First-principles data

r2SCAN gives MgCd2ZnSe4 (magnesium cadmium zinc selenide) (space group #8) a formation energy of -0.9 eV per atom.

PBE gives ordered AlP0.5As0.5 (space group #160) a lowest optical phonon at the zone centre (negative if imaginary) of 90.36 cm⁻¹, a mean electronic relative permittivity of 8.788, a long-wavelength refractive index (mean over directions) of 2.964 and a birefringence (extraordinary less ordinary index) of 0.000.

rigid-ion Morse (force field) gives MgZn5O6 (magnesium zinc oxide) (space group #146) ((0001) in-plane biaxial strain of -2%) an energy relative to the unstrained cell of 5.619 meV/atom and a mean in-plane stress, positive in tension of -3.975 GPa.

PBE gives cristobalite-type germanium oxide (space group #92) a bulk modulus of 17 GPa. In experiments on GeO2 (rutile, P42/mnm), the bulk modulus is 258.85 GPa (293 K, adiabatic, Hill average of single-crystal constants, ultrasonic pulse).

PBEsol predicts that PbCd2S3 (space group Cc) has a lattice constant a of 7.348 Å, a lattice constant b of 13.59 Å, a lattice constant c of 6.955 Å, a density of 5.382 g/cm³, a mean distance to the nearest neighbour of 2.557 Å and a β of the conventional cell of 110.1 °.

PBE predicts that cadmium germanium nitride (space group #156) has a density of states within about 0.2 eV of the Fermi level of 0.141 states/eV per atom, a mean Fermi velocity of 1.787 10⁵ m/s, a shear modulus (Hill average) of 41.48 GPa, a Young's modulus (Hill average) of 110.8 GPa, an elastic constant C11 of 149.1 GPa and an elastic constant C12 of 84.04 GPa.

GW (G₀W₀@PBEsol) gives aluminium nitride (space group #216) ((111) in-plane biaxial strain of +2.25%) a calculated band gap of 4.5 eV. As measured, unstrained AlN (zincblende, F-43m) has a band gap of 5.34 eV.

revPBE predicts that the W-Ta-Nb-Mo compound WTaNbMo3 (space group #35) has a density of states within about 0.2 eV of the Fermi level of 0.507 states/eV per atom.

PBE predicts that PbSnSeTe (space group #160) (under 2 GPa) has a volume of 30 Å³ per atom.

SCAN gives IrPdNi2Si4 (iridium palladium nickel silicide) (space group #6) (under biaxial strain of +2% in the (010) plane, other dimensions fixed) a density of states within about 0.2 eV of the Fermi level of 0.271 states/eV per atom.

PBE+D3(BJ) gives Sb2Se3 (space group Pnma) (+1.5% biaxial strain in the (100) plane, other dimensions held) a calculated band gap of 0.8 eV. In experiments on unstrained Sb2Se3 (orthorhombic, Pnma), the band gap is 1.2 eV.

PBEsol predicts that Ag3YBr6 (silver yttrium bromide) (space group #225) (at the lattice parameters of Na3YBr6) (remark: doubtful: the gap is so narrow that the bands may be inverted) has an electron effective mass of 0.30 electron masses.

PBEsol+D3 gives Li6S2HI (space group C2) (-3% biaxial strain in the (001) plane) a hole mass (harmonic mean over directions) of 1.116 m_e, an energy relative to the unstrained cell of 5.360 meV/atom and a mean in-plane stress, positive in tension of -1.659 GPa.

HSE06 gives cobaltous oxide (space group #131) a calculated band gap of 0.0 eV.

r2SCAN+D3(BJ) gives trigonal tellurium (space group #154) (under 1.5 GPa) a lowest optical phonon at the zone centre (negative if imaginary) of 89.28 cm⁻¹.

rSCAN gives ordered Ge0.5Sn1.5C3 (space group #8) a density of states within about 0.2 eV of the Fermi level of 0.226 states/eV per atom.